Computed values

- initially bare wurtzite ZnO(10$\bar{1}$0) slab with 3.0 adsorbed HCl per nm², 1.34 nm^2 surface supercell: r2SCAN+rVV10 (remark: from a provisional projection) arithmetic mean of the Cl-Zn ICOHP over added Cl atoms bonded to 2 Zn -1.57 eV, ICOBI_avg (Cl–Zn) for added Cl with 2 Cl–Zn bonds 0.25